Simulation summary

platinum monogermanide (PtGe) (F-43m) was studied in DFT-r2SCAN, where its density of states within about 0.2 eV of the Fermi level equals 0.409 states/eV per atom and its mean Fermi velocity equals 9.832 10⁵ m/s.